Simulation summary

Formula & Symmetry & System & Theory & Calculated energy gap [eV] \\
\hline
Y$_{3}$Pt$_{2}$AuZn$_{3}$ & - & thin (10$\bar{1}$0)-oriented layer, around 13 Å in thickness & DFT (r2SCAN) & 0.00 \\
HfRhSi & Pnma & (010) surface, 7.8 Å film & hybrid DFT (HSE06) & 0.00 \\